Calculated properties

PET-OMAD-S (machine-learned potential) run on Mg2NiAu (Fm-3m) finished: isotropic shear modulus μ (Hill approximation) = 23.95 GPa, aggregate Young's modulus Y (VRH) = 66.13 GPa, elastic modulus C11 = 96.49 GPa, elastic modulus C12 = 90.15 GPa, elastic modulus C44 = 65.41 GPa, Hill-averaged Poisson ratio = 0.381
HSE run on NiTiAl2 (P3m1) finished: frequency of the lowest Γ-point optical mode (negative values denote imaginary frequencies) = 71.18 1/cm